Cu3O2H2F4 (space group P21/c, monoclinic) by DFT-r2SCAN -> ΔE (1st peak − 1st inflection point) 0.4 eV
NaCuSO4F (space group C2/c, monoclinic) by DFT-r2SCAN -> ΔE (1st peak − 1st inflection point) 2.0 eV
NiNd2BaO5 (space group Immm, orthorhombic) by DFT-r2SCAN -> ΔE (1st peak − 1st inflection point) 4.4 eV
Th2SBr2 (space group R-3m) by DFT-r2SCAN -> ΔE (1st peak − 1st inflection point) 4.3 eV
Y4NCl5 (space group C2/m, monoclinic) by DFT-r2SCAN -> ΔE (1st peak − 1st inflection point) 0.5 eV
CrCaP2O7 (space group P-1, triclinic) by DFT-r2SCAN -> ΔE (1st peak − 1st inflection point) 2.6 eV
La2NBr2F (space group Ibam, orthorhombic) by DFT-r2SCAN -> ΔE (1st peak − 1st inflection point) 3.2 eV
CaCr(PO4)2 (space group C2/m) by DFT-r2SCAN -> ΔE (1st peak − 1st inflection point) 6.2 eV
delafossite CuFeO2 (space group R-3m) by DFT-r2SCAN -> ΔE (1st peak − 1st inflection point) 2.7 eV
ZrSBr (space group Pmmn), element: S, hole: whole by DFT-r2SCAN -> ΔE (1st peak − 1st inflection point) 2.9 eV
Ho2SBr2 (space group R-3m, rhombohedral) by DFT-r2SCAN -> ΔE (1st peak − 1st inflection point) 0.7 eV